First-principles data

Within BEEF-vdW on rev-vdW-DF2 geometries, an ordered monolayer of the phosphonic acid C4H11O3P (R-PO(OH)2 → RPO3H* + ½ H2, R = butyl) on bare θ-TaN(0001), ending in Ta (4.48 molecules/nm², 1 per cell) (remark: not checked against measurements) is found to have a work function of the uncoated surface of 5.26 eV.
ZnO (space group P63mc) doped with 2.6×10²¹ cm⁻³ Hf (6.25% of the Zn sublattice) (without spin-orbit coupling, r2SCAN cell size and shape kept as before doping, periodically spaced neutral dopants, local point group 3m) was studied in TASK on r2SCAN geometries (remark: the same calculation in HSE06 missed its lab check; another form is close in energy, and other methods may prefer it), where its optical effective mass of the electrons equals 0.737 m_e and its unscreened plasma energy equals 3.15 eV.
the reaction Si2Cl6* → 2 SiCl3* on Ni-terminated δ-Ni2Si(100) (axes b < a < c) precovered with 13.4 Si per nm² (in-plane cell area 1.05 nm²) was studied in r2SCAN+rVV10//rev-vdW-DF2 (remark: the same calculation in rev-vdW-DF2 missed its lab check on clean surfaces' barriers; a lower path, on which other bonds change too, may exist; only an estimate, as no saddle converged), where its activation barrier from the adsorbed reactant equals 0.93 eV and its energy of the transition state relative to the gas-phase reactant equals 0.32 eV.
an isolated slab with 4 metal-atom layers built from bulk non-polar Pbcn Hf$_{0.5}$Zr$_{0.5}$O$_2$ in the (110) orientation (Miller indices referred to a 5.0 × 5.7 × 5.2 Å cell, alternating Hf and Zr planes, 2 H$_2$O adsorbed per 39 Å² cell on each surface) was studied in PBEsol on r2SCAN+rVV10 geometries (remark: the same calculation in r2SCAN+rVV10 missed its lab check), where its surface energy (mean of both faces, relative to the crystal and free H2O at 0 K) equals -0.06 J/m2 and its energy change from the bare film (per H2O taken up, negative if favorable) equals -1.795 eV.
An H atom (neighbours Ga at 1.57 Å (which has 3 O), Zn at 1.77 Å (4 O); nearest O at 2.52 and 2.57 Å) at an O vacancy holding one H (charge -1; as H on metal; the missing O was bonded to 1 In, 1 Ga and 2 Zn; nearest metals Ga at 1.8 Å, Zn at 2.1 Å, In at 2.4 Å, Zn at 2.7 Å and Ga at 3.2 Å) in amorphous phase of In-Ga-Zn-O with 3:2:1 cation stoichiometry was studied in r2SCAN (remark: such values missed their lab check, which had only other elements; a learned potential made the glass; it may ionize in a larger cell; metals trap two of the electrons, and in HSE06 such forms are almost never as stable as charge +1), where its quadrupole coupling C_Q of ²H equals 0.102 MHz and its field-gradient asymmetry η equals 0.03.
GeH$_4$ on Si(100)-(2×1) bearing a NH$_2$–H pair on every dimer in the same-side (non-alternating) arrangement along the row (undissociated, 0.85 molecules/nm²) was studied in HSE06-D3//r2SCAN+rVV10 (remark: not checked against measurements), where its adsorption energy (negative if bound) equals -0.28 eV.
CH2 adsorbed on Rh(100) was studied in r2SCAN+rVV10//rev-vdW-DF2 (remark: the same calculation in rev-vdW-DF2 missed its lab check), where its formation energy (against CH4(g) and H2(g)) equals 0.46 eV.
the reaction Ru(dmbd)(CO)3* → Ru(dmbd)(CO)2* + CO* on Ru(0001) precovered with 7.5 CO per nm² (1.59 nm² cell, dmbd: 2,3-dimethylbutadiene) was studied in RPBE//rev-vdW-DF2 (remark: the reactant is unbound in this method, so this means little), where its activation barrier from the adsorbed reactant equals 0.10 eV.
the gas-phase abstraction SiH3N(CH3)2 + O → SiH3N(CH2)(CH3) + OH was studied in PBE0-D3(BJ)//ωB97X-D3(BJ) (remark: the same calculation in ωB97M-V missed its lab check on activation energies), where its activation enthalpy at 298 K (from separated reactants, triplet path) equals -25.3 kJ/mol.
NH$_3$(a) + Cl(a) → NH$_2$(a) + HCl(a) on Ni$_2$Al$_3$(10$\bar{1}$1) (Al-terminated) was studied in harmonic transition-state theory on rev-vdW-DF2 (remark: this method missed its lab check on barriers), where its log10 of the backward rate constant in s⁻¹ (300 °C, per site at unit coverages) equals 9.0.
CH$_3$CH(CH$_3$)NCCH$_2$ adsorbed on the NiSi (010) facet terminated by nickel and silicon (b axis shortest, c axis longest) was studied in optB88-vdW//rev-vdW-DF2 (remark: the same calculation in rev-vdW-DF2 missed its lab check on binding energies), where its harmonic free energy of adsorption at 10 Pa (200 °C) equals -1.39 eV, its harmonic free energy of adsorption at 10 Pa (300 °C) equals -1.08 eV and its harmonic free energy of adsorption at 10 Pa (400 °C) equals -0.78 eV.
Within r2SCAN, the 108 O atoms in amorphous Ga$_2$O$_3$ (quenched sample no. 8, free of defects) (remark: not checked against measurements; a learned potential made the glass) is found to have a mean initial-state O 1s binding-energy shift (of the 102 bonded to 3 Ga, relative to the mean of all) of 0.01 eV and a mean initial-state O 1s binding-energy shift (of the 5 bonded to 4 Ga, relative to the mean of all) of 0.00 eV.
Within HISS, N_O near the a-HfO$_2$/a-InGaZn$_4$O$_7$ interface (1.7 Å into the amorphous HfO2 from interface 2, at a site bonded to 3 Hf, Fermi level at the VBM of amorphous InGaZn4O7, against N2 molecules and O2 molecules) (remark: one site in one model; not checked against measurements) is found to have a formation energy (charge +1) of 2.45 eV and a formation energy (charge 0) of 5.41 eV.
Within PBEsol on HSE06 geometries, N on B's site next to a vacancy of B in h-BN in P63/mmc (at the measured lattice, charge +1, spin 1, about C2v symmetry, nucleus: B with 3 N at 1.42 to 1.44 Å, 2.5 Å from the atom with the most spin, mean of 2 alike) is found to have an isotropic ¹¹B hyperfine coupling a of -1.19 MHz, an axial ¹¹B hyperfine coupling b (A∥ = a + 2b) of -0.61 MHz, a quadrupole coupling eQVzz/h of ¹¹B of 3.28 MHz and a net spin on the atom (in its Voronoi cell) of 0.025 electrons.
The ligand transfer F* + AlCl(CH3)2 → Cl* + AlF(CH3)2, which hands Cl to a top Zr atom (originally bonded to 6 F) on amorphous ZrF4 (1.39 nm² cell) was studied in ωB97M-V//r2SCAN+rVV10 (remark: r2SCAN+rVV10 missed its lab check on barriers; a higher saddle may lie on the way; a lower path may exist; a more strongly bound state lies off this path; one site of one small amorphous model), where its overall barrier (largest rise from any state to a later one, desorption included) equals 1.66 eV.
One impact of a neutral 50 eV Ar atom on hydroxylated monoclinic HfO2(-111), with 2.3 terminal OH, 2.3 bridging OH and 2.3 H2O per nm² (incident along the normal, aimed at a point 0.1 Å from the highest Hf atom, on a line that passes 1.78 Å from O 1.0 Å below the top and 0.10 Å from Hf 2.1 Å below the top, slab at 0 K, depths below the host's highest atom, negative above it) was studied in r2SCAN molecular dynamics (remark: the pseudopotentials make the closest collision's repulsion too high; one trajectory, not a mean), where its depth of the projectile (at 0.8 fs) equals -2.30 Å, its depth of the projectile (at 5 fs) equals -1.65 Å, its depth of the projectile (at 9.2 fs) equals -1.01 Å, its depth of the projectile (at 13.4 fs) equals -0.36 Å, its depth of the projectile (at 17.6 fs) equals 0.27 Å and its depth of the projectile (at 23.1 fs) equals 0.78 Å.
Within LAK on r2SCAN geometries, a Ga atom (bonded to 4 O; 3.88 Å from the defect) at an O vacancy (charge 0; the missing O was bonded to 3 Ga; nearest metals Ga at 1.5 Å, Ga at 1.5 Å, Ga at 3.4 Å, Ga at 3.7 Å and Ga at 3.7 Å) in amorphous indium-gallium oxide (1:5 In:Ga) (remark: such values missed their lab check; a learned potential made the glass; includes a lasting rearrangement of the glass) is found to have a quadrupole coupling C_Q of ⁷¹Ga of -20.3 MHz.
cation-codoped polar orthorhombic ZrO$_2$ containing Y (9.38% of cation sites) and V (9.38% of cation sites) (0 GPa, one Zr$_{26}$Y$_3$V$_3$O$_{64}$ quasirandom supercell, spatially uniform +P to −P switching, tetragonal pathway) was studied in LDA (remark: not checked against measurements; the polar phase is strongly distorted), where its switching barrier equals 18.8 meV per formula unit, its energy of the reversed state relative to the start, with the dopants left in place equals 11.4 meV per formula unit and its spontaneous polarization (half the charge switched along c) equals 44.0 μC/cm².
Within PBEsol ΔSCF on r2SCAN+rVV10 geometries, an O atom (bonded to Mo) of intact adsorbed MoO2Cl2 on amorphous Ta$_2$O$_5$ with 4.7 OH groups/nm² (adsorbate coverage of 0.79 per nm²) (remark: not checked against measurements; one small patch, and a learned potential made the glass; the surface is metastable, as it has a lower form) is found to have a core-level O 1s binding-energy shift (relative to O bonded to Mo in gaseous MoO2Cl2) of -2.34 eV.
Within r2SCAN, Sc substituting for Al at the coincidence interface of Al3Sc(111) with Ru(0001) (one antisite atom per 0.87 nm², matched at 3:13 surface cells, rotated by 16.1°, Ru strained by 2.7% and 2.7%) (remark: this method missed its lab check; an idealized interface, with no sites tried inside the Ru; the conductor would break within itself first) is found to have a Rice-Wang change in the work of separation per antisite atom (negative if embrittling) (antisite atom on the Ru fracture surface) of -0.52 eV and a change in the work of separation per area (antisite atom on the Ru fracture surface) of -0.10 J/m².
Al,W:HfO$_2$, orthorhombic Pbcn, 6.25% Al + 3.12% W on cation sites (cell and ions relaxed to zero stress, single Hf$_{29}$Al$_2$WO$_{64}$ SQS cell) was studied in r2SCAN+rVV10, where its volume per cation site equals 35.65 Å³.
Platinum diffusion via vacancies in iridium monosilicide in Pnma (Ir-substitutional, in a pair with V_Ir, axes chosen so that c > a > b, rich limits at Δμ$_i$ = 0 or zero vacancy formation energy, whichever is reached first, without other compounds) was studied in PBEsol on r2SCAN geometries (remark: the same calculation in r2SCAN missed its lab check; an upper bound; diffusion in real samples may be far faster), where its activation energy of diffusion with equilibrium vacancies (Ir-rich) equals 4.92 eV and its activation energy of diffusion with equilibrium vacancies (Si-rich) equals 3.47 eV.
Within r2SCAN, V at an Ti site in a-Ru$_{50}$Ti$_{50}$ (averaged over sites) (remark: not checked against measurements; a learned potential made the glass; only 1 site gave a value) is found to have a substitution energy (against bulk V and bulk Ti) of 0.53 eV.
A Co atom (bonded to 4 C and Co) of intact adsorbed dicobalt hexacarbonyl tert-butylacetylene on pristine β-Si$_3$N$_4$(0001) (adsorbate coverage of 0.67 per nm²) was studied in r2SCAN on r2SCAN+rVV10 geometries (remark: the surface is metastable, as it has a lower form; partly dissociated, with a bond stretched by over 18%; at best metastable, as a reacted form is lower; a bond of the surface opens), where its Bader charge of Co (ground state) equals 0.71 e, its Bader charge of Co (with the core hole, counting its charge) equals 0.52 e and its adsorbate's gain of Bader electrons with the core hole (which overstates the charge transfer) equals 0.50.
Within PBEsol, cadmium monosulfide in P6$_3$mc (wurtzite phase, under uniaxial tensile stress in the [0001] direction) is found to have a true tensile stress (at 15% tensile strain) of 10.4 GPa, a true tensile stress (at 16.2% tensile strain) of 10.9 GPa, a true tensile stress (at 17.5% tensile strain) of 11.0 GPa, a true tensile stress (at 18.8% tensile strain) of 10.7 GPa and a true tensile stress (at 20% tensile strain) of 9.61 GPa.
The reaction N-AlMe(OiPr)* + NH2 → N-Al(OiPr)(CH2)* + NH3 (hydrogen abstraction by a radical; following N-H* + AlMe2(OiPr) → N-AlMe(OiPr)* + CH4; the grafted Al is bonded to one N and one NH2 of the surface) on AlN(10$\bar{1}$0) with every surface Al capped by one NH$_2$ and every surface N by one H (in-plane supercell area of 0.93 nm²) was studied in RPBE//r2SCAN+rVV10 (remark: not checked against measurements), where its adsorption energy before reaction (negative if bound) equals 0.02 eV.
Within r2SCAN on r2SCAN+rVV10 geometries, an F atom (in C4F5; bonded to C; F-C 1.37 Å) of reacted hexafluorobutadiene (split into C4F5 (on Mg and O) and F (on Mg)) on clean MgO(100) slab (adsorbate coverage of 0.71 per nm²) (remark: other products may be lower) is found to have a Bader charge of F (ground state) of -0.68 e, a Bader charge of F (with the core hole, counting its charge) of 0.05 e and an adsorbate's gain of Bader electrons with the core hole (which overstates the charge transfer) of 0.21.
Within LAK with a full core hole on r2SCAN geometries, an O atom (neighbours In at 2.20 Å (which has 6 O), In at 2.21 Å (6 O), In at 2.23 Å (6 O), In at 2.31 Å (6 O)) in amorphous In$_2$O$_3$ (pristine, quenched model 6, 1 eV broadening, energies calibrated against the measured ZnO peak) (remark: such values missed their lab check; a learned potential made the glass) is found to have an onset of the O K-edge absorption (where the cross-section reaches 0.25 Mb) of 531.36 eV, a centroid of the O K-edge absorption (over 528 to 548 eV) of 538.14 eV, a peak energy of the O K-edge absorption (1st of 3 peaks) of 533.8 eV, a peak energy of the O K-edge absorption (2nd of 3 peaks) of 537.5 eV and a peak energy of the O K-edge absorption (3rd of 3 peaks) of 544.7 eV.
An O atom (neighbours Zn at 1.96 Å (which has 4 O), Ga at 1.99 Å (5 O), Zn at 2.03 Å (4 O), Zn at 2.06 Å (4 O); 3.7 Å from the defect) at interstitial H (charge -1; as H on metal; nearest metals Zn at 1.7 Å, Zn at 1.7 Å, Zn at 2.6 Å, Zn at 2.7 Å and Zn at 3.0 Å) in amorphous phase of In-Ga-Zn-O with 2:1:3 cation stoichiometry was studied in r2SCAN ΔSCF (remark: not checked against measurements; a learned potential made the glass; usually not the lowest form at this charge; includes a lasting rearrangement of the glass; without the cell's charged background, about 0.2 eV higher per unit of positive charge), where its core-level O 1s binding-energy shift (relative to its element's mean in the defect-free film) equals -0.07 eV.
Within rev-vdW-DF2//r2SCAN+rVV10, the reaction Hf(OCH3)3* + F* + Si(CH3)3(OCH3)(g) → Hf(OCH3)4* + SiF(CH3)3(g) at a top Hf atom (originally bonded to 6 F) on HfF4(-111) (1.78 nm² cell) (remark: not checked against measurements; a state may be metastable) is found to have a reaction energy of the ligand's uptake of -0.06 eV.
Within rev-vdW-DF2, the NO(a) → N(a) + O(a) dissociation step on the Al-terminated NiAl(100) facet (remark: not checked against measurements) is found to have a reaction energy (each species adsorbed separately) of -2.72 eV.
Within ωB97M-V/SMD//B3LYP-D4, Zr(OH)F$_2$–OZr(OH)$_3$ + H2O (aqueous Zr–O cleavage, ZrO$_2$ cluster model) (+3 explicit H2O, pure H2O, hydrolysis) (remark: this method missed its lab check; includes the metal's uptake of water; the metal may hold too few waters; forms with a further bridge, which can be much lower, were left out) is found to have an electronic energy of the reactant complex relative to the separated reactants of -153.1 kJ/mol, an electronic energy of the transition state relative to the separated reactants (Zr-O breaks) of -101.6 kJ/mol and an electronic energy of the product complex relative to the separated reactants of -116.7 kJ/mol.